Simulation summary

| Formula | Symmetry | Functional | Remark | Excess enthalpy over a mechanical mixture of Aem2 Ag2PbGeS4 and Aem2 Ag2PbSiS4 [meV atom⁻¹] |
|---|---|---|---|---|
| Pb2Ag4SiGeS8 | C2 | PBEsol | doubtful: the cell and its end members may not have kept one structure | -0.644 |